* amorphous HfO$_{2}$ with 6.7 F atoms/nm², surface Hf atom (bonded to 3 F and 3 O, and to Cl of the adsorbate; 2.6 Å below the adsorbate-free surface's top heavy atom) beside intact adsorbed TiCl4, θ = 0.84 nm⁻²: r2SCAN ΔSCF on r2SCAN+rVV10 geometries (remark: its lab check passed, but had no case like this; one small patch, and a learned potential made the glass; the surface is metastable, as it has a lower form; its calibration, in a metal, may not carry over; a bond of the surface opens; less sure for a transition metal in a compound) core-level Hf 4f7/2 binding energy (from the vacuum level of the adsorbate-free surface, calibrated to one measured line) 22.25 eV